Simulation summary

| compound | system | theory | remark | result |
|---|---|---|---|---|
| α-cristobalite SiO2(101) with 4.9 Si-H per nm² | surface Si atom (bonded to 3 O, and to O of the adsorbate; 0.5 Å below the adsorbate-free surface's top heavy atom) beside reacted acetic acid (turned into C2H5O2 (with H from the slab, on Si)), coverage 0.61 per nm² | r2SCAN on r2SCAN+rVV10 geometries | other products may be lower | Bader charge of Si (ground state) 3.23 e; Bader charge of Si (with the core hole, counting its charge) 3.49 e |
| bare (-111) surface of monoclinic HfO$_{2}$ | S atom (in ClOS; bonded to O and Cl, and to O of the surface) of reacted SOCl2 (split into ClOS (on Hf and O) and Cl (on Hf)), coverage 0.76 per nm² | r2SCAN ΔSCF on r2SCAN+rVV10 geometries | not checked against measurements; other products may be lower; less sure, as electrons probably drifted into a level that the hole pulls down | core-level S 2p3/2 binding-energy shift (relative to S bonded to O and 2 Cl in gaseous SOCl2) -1.78 eV; final-state (screening) part of the S 2p3/2 shift (relative to S bonded to O and 2 Cl in gaseous SOCl2) -2.02 eV |